First-principles data

Q: What does r2SCAN give for a neutral Mg-on-vanadium antisite in Mg$_{2}$VO$_{3}$ (space group C2/m, monoclinic) (48-atom supercell, referenced to the pure elements) (remark: doubtful: it includes the strain energy of another functional's geometry)?
A: The formation energy is -0.5 eV.

Q: What does PET-OMAD-S (machine-learned potential) give for a neutral P vacancy in Al$_{2}$PAs (space group C2/m, monoclinic) (32-atom supercell, referenced to the pure elements)?
A: The formation energy is 1.9 eV.

Q: What does MACE-MPA-0 (machine-learned potential) give for a neutral In vacancy in CuInSn$_{2}$ (space group P4/mmm, tetragonal) (32-atom supercell, referenced to the pure elements)?
A: The formation energy is 0.2 eV.

Task: estimate the SevenNet-0 (machine-learned potential) result for neutral H in an interstitial position in Ba$_{4}$SrSn$_{3}$O$_{12}$ (space group Im$\bar{3}$m, cubic) (40-atom supercell, referenced to the pure elements).
Answer: formation energy -1.7 eV